Simulation summary

V_O with 2 added F near the a-Al₂O₃/a-InGaZnO₄ interface, 0.6 Å into the amorphous Al2O3 from interface 1
functional: HSE06
remark: one site in one model; a lower structure may be missing; includes a wider rearrangement of the stack; not checked against measurements
energy required to remove 2 F as free atoms, with EF at the VBM of amorphous InGaZnO₄: 3.32 eV
total binding energy with respect to 2 isolated F atoms (positive = stable), Fermi level at the middle of the a-InGaZnO₄ band gap: 5.94 eV
passivation energy gain relative to 2 free F atoms (positive = bound), for the Fermi level at EC in a-InGaZnO₄: 8.57 eV